First-principles data

Calculations on a 2D slab of ordered WTe1.5S0.5 with DFT-PBEsol (remark: doubtful) yield an EA of 4.04 eV. Calculations on V_C^{×} in a sheet of GeC (calculated in a cell of 32 atoms) with DFT-PBE (remark: doubtful) yield an EA of 3.94 eV. With DFT (LDA), we obtain for the (100) ordered Ga0.2Al0.8Sb surface [Imm2] (8.7 Å thick layer) an EA of 4.29 eV. Calculations on a sheet of 3R-WS2 [R3m] (2 layers) with optB88-vdW (remark: doubtful) yield an EA of 4.07 eV.